a single N-for-O substitution in a low-density model of amorphous InGaZnO4 at 4.75 g/cm³ (at an O site originally bonded to Ga at 1.82 Å, In at 2.06 Å, In at 2.11 Å) was studied in HISS (remark: a learned potential made the glass; not checked against measurements, and a related check on crystals missed; one site in one model), where its transition level ε(1+/1-) measured down from the CBM equals 1.03 eV and its transition level ε(1+/1-) measured from the VBM equals 2.58 eV.